DFT results

## GaBPAs (space group R3m), neutral Ga-on-As antisite, 28-atom cell
DFT-r2SCAN results
density of states within about 0.4 eV of the Fermi level: 0.136 states/eV per atom

## MgCu2-type BaPd2, Ag substituting for Pd, substituted fraction x = 1/16
DFT-PBE results
remark: doubtful
density of states within about 0.4 eV of the Fermi level: 0.337 states/eV per atom

## CSi3 (space group P3m1)
GFN1-xTB (tight binding) results
density of states within about 0.4 eV of the Fermi level: 0.112 states/eV per atom

## ScRh3B (space group Pm-3m), C substituting for B, 12.5% C
DFT-PBE results
density of states within about 0.4 eV of the Fermi level: 0.508 states/eV per atom

## Li2AgIn2 (space group R3m), neutral Li vacancy (8-fold site), 35-atom cell
DFT-r2SCAN results
density of states within about 0.4 eV of the Fermi level: 0.226 states/eV per atom

## Ti2AlN MAX phase, Ge substituting for Al, substituted fraction x = 1/8
DFT-PBEsol results
density of states within about 0.4 eV of the Fermi level: 0.435 states/eV per atom

## GeSi2C2Sn (space group P3m1), neutral O interstitial, 24-atom cell
DFT-PBEsol results
density of states within about 0.4 eV of the Fermi level: 0.102 states/eV per atom

## HfZrNbN3 (space group Imm2), Ta substituting for Nb, 11.1% Ta substitution
revPBE results
density of states within about 0.4 eV of the Fermi level: 0.323 states/eV per atom